According to TASK on r2SCAN geometries, InSb (F-43m) with Cd on 3.12% of the In sites (4.5×10²⁰ cm⁻³) (periodic array of neutral dopants, at the undoped r2SCAN+rVV10 lattice, no spin-orbit coupling) (remark: not checked against measurements) has a p/N_A of 1. At the LAK on r2SCAN geometries level, ZnSe (F-43m) with As on 6.25% of the Se sites (1.4×10²¹ cm⁻³) (periodic array of neutral dopants, at the undoped r2SCAN lattice, no spin-orbit coupling) (remark: not checked against measurements) shows a p/N_A of 1.